DFT results

HfZrO4 (space group Pc), Sr on Hf's site next to interstitial H, polar orthorhombic phase, Hf and Zr in alternate (001) planes, charge 0, spin 1/2, about C1 symmetry, nucleus: Zr with 7 O at 2.02 to 2.29 Å, 4.02 Å from the atom with the most spin by PBEsol on HSE06 geometries (remark: this charge is never the stable one; the isotropic part is numerically unsure by about 3 MHz; the isotropic part lacks core polarization) -> ⁹¹Zr isotropic hyperfine coupling constant -11.6 MHz
surface-hydroxylated m-ZrO$_2$(-111) (4.5 OH_br/nm²), F atom (bonded to Si, and to Zr of the surface; one of 2 alike) of intact adsorbed SiF4, adsorption density 0.75 nm⁻² by PBEsol ΔSCF on r²SCAN+rVV10 geometries (remark: not checked against measurements; a bond of the surface opens) -> ΔBE(F 1s) vs. F bonded to Si in SiF$_4$(g) -4.40 eV
single rhodium adatom on the fluorine-terminated (111) surface of silicon (one fluorine atom per top-layer atom) by r²SCAN+rVV10 (remark: this method missed its lab check on barriers; the adatom is metastable, as it's lower once it enters or rearranges the surface; it may sink or react before it hops; it lies within the top layers, so is no ordinary adatom; the saddle lies beneath the surface; may depend on the cell and k-mesh; an idealized termination) -> adatom migration barrier for hopping in the most favourable direction 0.320 eV
amorphous oxide of In and Ga in the atomic ratio 1:1, 13 O atoms (those within 4 Å of the defect) at an O vacancy (charge +2; the missing O was bonded to 3 Ga; nearest metals Ga at 2.2 Å, Ga at 2.2 Å, Ga at 2.8 Å, Ga at 2.9 Å and Ga at 3.5 Å) by DFT-r2SCAN (remark: not checked against measurements; a learned potential made the glass; without the cell's charged background, about 0.2 eV higher per unit of positive charge) -> average defect-induced change in the initial-state O 1s binding energy of the same atoms 0.19 eV
antipolar o-Hf$_{0.5}$Zr$_{0.5}$O$_2$ (Pbca), on a (101) polar-phase template at +3% epitaxial strain, in its own energetically favored orientation, one Hf$_{16}$Zr$_{16}$O$_{64}$ quasirandom configuration by r²SCAN+rVV10 -> cell volume normalized per cation site 34.06 Å³, σ$_{in}$-plane, mean (+ tensile, − compressive) 6.9 GPa
O$_2$* dissociation to 2 O* on Cp/Rh(211) at 1.7 Cp/nm², supercell area of 1.78 nm² by RPBE//rev-vdW-DF2 (remark: the search may have missed a lower arrangement of the layer) -> reverse barrier referenced to the products adsorbed separately 2.59 eV
hydrogenated amorphous silicon-carbon alloy (a-SiC:H) with 42 at.% H (model composition Si$_{40}$C$_{44}$H$_{60}$), reaction Si-H + HBr → Si-Br + H2 of one molecule with one Si-H bond, for one reaction site picked to give a low-energy product, where H bonded to 1 Si is displaced from Si bonded to 1 H and 3 C, breaking a 1.49 Å bond by rev-vdW-DF2 on r²SCAN+rVV10 geometries (remark: barely checked against measurements; the glass is a bond-switching model; probably about 0.2 eV too low, to judge by coupled cluster on molecules) -> TS energy (relative to the isolated molecule and bare glass) 0.70 eV, energy barrier relative to the most stable pre-reaction complex at the bond 0.40 eV
gas-phase electron-impact dissociative ionization of LaCl$_3$·THF to LaCl$_3$⁺ + neutral THF, with 2 electrons outgoing, thf: tetrahydrofuran by B2GP-PLYP-D3(BJ)//ωB97X-D3(BJ) (remark: not checked against measurements) -> thermochemical threshold at 0 K 11.60 eV